First-principles data

formula	system	method	remark	result
vanadium–rhenium neutral-atom pair in isolation	head-on impact, CM-frame energies, lowest electronic state obtained	scalar-relativistic ωB97M-V	not checked against measurements	minimum interatomic separation R_min in a collision at 300 eV 0.838 angstrom; minimum interatomic separation R_min in a collision at 1000 eV 0.629 angstrom; minimum interatomic separation R_min in a collision at 3000 eV 0.4521 angstrom
an isolated pair of neutral Te atoms	lowest electronic state found, head-on collision, by centre-of-mass energy	scalar-relativistic Hartree-Fock	not checked against measurements	minimum interatomic separation R_min in a collision at 1 eV 2.168 angstrom; minimum interatomic separation R_min in a collision at 3 eV 2.056 angstrom; minimum interatomic separation R_min in a collision at 10 eV 1.855 angstrom; minimum interatomic separation R_min in a collision at 30 eV 1.604 angstrom; minimum interatomic separation R_min in a collision at 100 eV 1.287 angstrom; minimum interatomic separation R_min in a collision at 300 eV 1.018 angstrom
fluorine–titanium neutral-atom pair in isolation	head-on impact, CM-frame energies, lowest electronic state obtained	scalar-relativistic Hartree-Fock	not checked against measurements	minimum interatomic separation R_min in a collision at 1000 eV 0.3807 angstrom; minimum interatomic separation R_min in a collision at 3000 eV 0.234 angstrom
silver–lead neutral-atom pair in isolation	head-on impact, CM-frame energies, lowest electronic state obtained	scalar-relativistic Hartree-Fock	not checked against measurements; lacks spin-orbit coupling, which matters here	minimum interatomic separation R_min in a collision at 1 eV 2.262 angstrom; minimum interatomic separation R_min in a collision at 3 eV 2.079 angstrom; minimum interatomic separation R_min in a collision at 10 eV 1.820 angstrom; minimum interatomic separation R_min in a collision at 30 eV 1.567 angstrom; minimum interatomic separation R_min in a collision at 100 eV 1.286 angstrom
an isolated pair of neutral Na and Sb atoms	lowest electronic state found, head-on collision, by centre-of-mass energy	scalar-relativistic r2SCAN	not checked against measurements	minimum interatomic separation R_min in a collision at 1000 eV 0.513 angstrom; minimum interatomic separation R_min in a collision at 3000 eV 0.3434 angstrom
nickel–xenon neutral-atom pair in isolation	head-on impact, CM-frame energies, lowest electronic state obtained	scalar-relativistic r2SCAN	not checked against measurements	minimum interatomic separation R_min in a collision at 1000 eV 0.633 angstrom; minimum interatomic separation R_min in a collision at 3000 eV 0.4544 angstrom
carbon–magnesium neutral-atom pair in isolation	head-on impact, CM-frame energies, lowest electronic state obtained	scalar-relativistic Hartree-Fock	not checked against measurements	minimum interatomic separation R_min in a collision at 1000 eV 0.271 angstrom; minimum interatomic separation R_min in a collision at 3000 eV 0.147 angstrom
tellurium–platinum neutral-atom pair in isolation	head-on impact, CM-frame energies, lowest electronic state obtained	scalar-relativistic ωB97M-V	not checked against measurements	minimum interatomic separation R_min in a collision at 300 eV 1.019 angstrom; minimum interatomic separation R_min in a collision at 1000 eV 0.765 angstrom; minimum interatomic separation R_min in a collision at 3000 eV 0.564 angstrom
hydrogen–copper neutral-atom pair in isolation	head-on impact, CM-frame energies, lowest electronic state obtained	scalar-relativistic LDA	not checked against measurements	minimum interatomic separation R_min in a collision at 1000 eV 0.1584 angstrom; minimum interatomic separation R_min in a collision at 3000 eV 0.0796 angstrom
aluminum–nickel neutral-atom pair in isolation	head-on impact, CM-frame energies, lowest electronic state obtained	scalar-relativistic MP2	not checked against measurements; far from CCSD(T), as second order isn't enough	minimum interatomic separation R_min in a collision at 1 eV 1.495 angstrom; minimum interatomic separation R_min in a collision at 3 eV 1.440 angstrom; minimum interatomic separation R_min in a collision at 10 eV 1.290 angstrom
molybdenum–iridium neutral-atom pair in isolation	head-on impact, CM-frame energies, lowest electronic state obtained	scalar-relativistic MP2	not checked against measurements; lacks spin-orbit coupling, which matters here; far from CCSD(T), as second order isn't enough	minimum interatomic separation R_min in a collision at 1 eV 1.641 angstrom; minimum interatomic separation R_min in a collision at 3 eV 1.603 angstrom; minimum interatomic separation R_min in a collision at 10 eV 1.514 angstrom
an isolated pair of neutral Zr and Tc atoms	lowest electronic state found, head-on collision, by centre-of-mass energy	scalar-relativistic r2SCAN	not checked against measurements; r2SCAN's free Zr atom has a configuration that isn't the lowest in CCSD(T); r2SCAN's free Tc atom has a configuration that isn't the lowest in CCSD(T)	minimum interatomic separation R_min in a collision at 1 eV 1.614 angstrom; minimum interatomic separation R_min in a collision at 3 eV 1.568 angstrom; minimum interatomic separation R_min in a collision at 10 eV 1.470 angstrom; minimum interatomic separation R_min in a collision at 30 eV 1.322 angstrom; minimum interatomic separation R_min in a collision at 100 eV 1.111 angstrom; minimum interatomic separation R_min in a collision at 300 eV 0.902 angstrom
carbon–zinc neutral-atom pair in isolation	head-on impact, CM-frame energies, lowest electronic state obtained	scalar-relativistic Hartree-Fock	not checked against measurements	minimum interatomic separation R_min in a collision at 1 eV 1.588 angstrom; minimum interatomic separation R_min in a collision at 3 eV 1.461 angstrom; minimum interatomic separation R_min in a collision at 10 eV 1.249 angstrom; minimum interatomic separation R_min in a collision at 30 eV 0.996 angstrom; minimum interatomic separation R_min in a collision at 100 eV 0.728 angstrom; minimum interatomic separation R_min in a collision at 300 eV 0.535 angstrom
chromium–tantalum neutral-atom pair in isolation	head-on impact, CM-frame energies, lowest electronic state obtained	scalar-relativistic MP2	not checked against measurements; lacks spin-orbit coupling, which matters here	minimum interatomic separation R_min in a collision at 100 eV 1.022 angstrom
krypton–indium neutral-atom pair in isolation	head-on impact, CM-frame energies, lowest electronic state obtained	scalar-relativistic CCSD(T)	not checked against measurements	minimum interatomic separation R_min in a collision at 1 eV 2.532 angstrom; minimum interatomic separation R_min in a collision at 3 eV 2.194 angstrom; minimum interatomic separation R_min in a collision at 10 eV 1.829 angstrom; minimum interatomic separation R_min in a collision at 30 eV 1.511 angstrom; minimum interatomic separation R_min in a collision at 100 eV 1.182 angstrom; minimum interatomic separation R_min in a collision at 300 eV 0.924 angstrom
an isolated pair of neutral Mo and Rh atoms	lowest electronic state found, head-on collision, by centre-of-mass energy	scalar-relativistic PBE0	not checked against measurements	minimum interatomic separation R_min in a collision at 1 eV 1.742 angstrom; minimum interatomic separation R_min in a collision at 3 eV 1.663 angstrom; minimum interatomic separation R_min in a collision at 10 eV 1.519 angstrom; minimum interatomic separation R_min in a collision at 30 eV 1.343 angstrom; minimum interatomic separation R_min in a collision at 100 eV 1.119 angstrom; minimum interatomic separation R_min in a collision at 300 eV 0.907 angstrom
an isolated pair of neutral Se and Y atoms	lowest electronic state found, head-on collision, by centre-of-mass energy	scalar-relativistic Hartree-Fock	not checked against measurements	minimum interatomic separation R_min in a collision at 1 eV 1.945 angstrom; minimum interatomic separation R_min in a collision at 3 eV 1.868 angstrom; minimum interatomic separation R_min in a collision at 10 eV 1.696 angstrom; minimum interatomic separation R_min in a collision at 30 eV 1.453 angstrom; minimum interatomic separation R_min in a collision at 100 eV 1.140 angstrom; minimum interatomic separation R_min in a collision at 300 eV 0.867 angstrom
an isolated pair of neutral Ga and Cd atoms	lowest electronic state found, head-on collision, by centre-of-mass energy	scalar-relativistic ωB97M-V	not checked against measurements	minimum interatomic separation R_min in a collision at 1 eV 2.167 angstrom; minimum interatomic separation R_min in a collision at 3 eV 1.942 angstrom; minimum interatomic separation R_min in a collision at 10 eV 1.655 angstrom; minimum interatomic separation R_min in a collision at 30 eV 1.391 angstrom; minimum interatomic separation R_min in a collision at 100 eV 1.117 angstrom; minimum interatomic separation R_min in a collision at 300 eV 0.877 angstrom
iodine–osmium neutral-atom pair in isolation	head-on impact, CM-frame energies, lowest electronic state obtained	scalar-relativistic CCSD(T)	not checked against measurements	minimum interatomic separation R_min in a collision at 300 eV 1.019 angstrom; minimum interatomic separation R_min in a collision at 1000 eV 0.761 angstrom; minimum interatomic separation R_min in a collision at 3000 eV 0.561 angstrom
beryllium–neon neutral-atom pair in isolation	head-on impact, CM-frame energies, lowest electronic state obtained	scalar-relativistic ωB97M-V	not checked against measurements	minimum interatomic separation R_min in a collision at 1 eV 1.735 angstrom; minimum interatomic separation R_min in a collision at 3 eV 1.270 angstrom; minimum interatomic separation R_min in a collision at 10 eV 0.984 angstrom; minimum interatomic separation R_min in a collision at 30 eV 0.777 angstrom; minimum interatomic separation R_min in a collision at 100 eV 0.565 angstrom; minimum interatomic separation R_min in a collision at 300 eV 0.3635 angstrom
calcium–cadmium neutral-atom pair in isolation	head-on impact, CM-frame energies, lowest electronic state obtained	scalar-relativistic r2SCAN	not checked against measurements	minimum interatomic separation R_min in a collision at 1000 eV 0.596 angstrom; minimum interatomic separation R_min in a collision at 3000 eV 0.4057 angstrom
iodine–xenon neutral-atom pair in isolation	head-on impact, CM-frame energies, lowest electronic state obtained	scalar-relativistic Hartree-Fock	not checked against measurements	minimum interatomic separation R_min in a collision at 1 eV 2.893 angstrom; minimum interatomic separation R_min in a collision at 3 eV 2.509 angstrom; minimum interatomic separation R_min in a collision at 10 eV 2.104 angstrom; minimum interatomic separation R_min in a collision at 30 eV 1.733 angstrom; minimum interatomic separation R_min in a collision at 100 eV 1.355 angstrom; minimum interatomic separation R_min in a collision at 300 eV 1.042 angstrom
oxygen–ruthenium neutral-atom pair in isolation	head-on impact, CM-frame energies, lowest electronic state obtained	scalar-relativistic Hartree-Fock	not checked against measurements	minimum interatomic separation R_min in a collision at 1 eV 1.455 angstrom; minimum interatomic separation R_min in a collision at 3 eV 1.380 angstrom; minimum interatomic separation R_min in a collision at 10 eV 1.225 angstrom; minimum interatomic separation R_min in a collision at 30 eV 1.035 angstrom; minimum interatomic separation R_min in a collision at 100 eV 0.824 angstrom; minimum interatomic separation R_min in a collision at 300 eV 0.642 angstrom
thallium–lead neutral-atom pair in isolation	head-on impact, CM-frame energies, lowest electronic state obtained	scalar-relativistic MP2	not checked against measurements; lacks spin-orbit coupling, which matters here	minimum interatomic separation R_min in a collision at 1 eV 2.200 angstrom; minimum interatomic separation R_min in a collision at 3 eV 2.069 angstrom; minimum interatomic separation R_min in a collision at 10 eV 1.850 angstrom; minimum interatomic separation R_min in a collision at 30 eV 1.612 angstrom; minimum interatomic separation R_min in a collision at 100 eV 1.336 angstrom